Q: What does PBEsol give for BaIrNiCu (R3m, No. 160)?
A: The elastic constant C13 is 23.91 GPa, the elastic constant C33 is 129.7 GPa, the elastic constant C44 is 10.19 GPa, the Drude plasma energy (mean over directions) is 2.931 eV, the Drude plasma energy (in the basal plane) is 3.425 eV and the Drude plasma energy (along c) is 1.520 eV.

Task: estimate the optB88-vdW result for Rb2NaRhF6 (Fm-3m, No. 225) (remark: without LO-TO splitting).
Answer: top optical phonon 533 cm-1

Task: estimate the PBE0 result for Ba2CaSeO6 (Fm-3m, No. 225).
Answer: highest zone-centre vibration of the computed cell 741.3 cm⁻¹ and energy of mixing from Ba3SeO6 and Ca3SeO6 in the R-3 structure -102.3 meV/atom

Q: What does r2SCAN+rVV10 give for Ag2CdSnS4 (Pm) (+4.5% uniaxial strain along [100])?
A: The energy relative to the unstrained cell is 7.990 meV/atom and the uniaxial stress, positive in tension is 2.430 GPa.